- Bi₂SeS₂ (No. 62): r2SCAN+rVV10 (remark: no self-trapped carrier was found) self-trapping energy EST for electrons 0.00 eV, self-trapping energy EST of an electron polaron on a metal or metalloid atom 0.00 eV
- LiSbO3 (R-3): r²SCAN self-trapping energy EST for electrons 0.01 eV, electron polaron level depth (E_CBM − ε_pol) 1.67 eV, self-trapping energy EST of an electron polaron on a metal or metalloid atom 0.01 eV
- ZrSnO₄ (No. 65): r²SCAN (remark: no self-trapped carrier was found) self-trapping energy EST for electrons 0.00 eV
- α-sodium metavanadate: r²SCAN self-trapping energy EST for electrons 0.70 eV, electron polaron level depth (E_CBM − ε_pol) 1.62 eV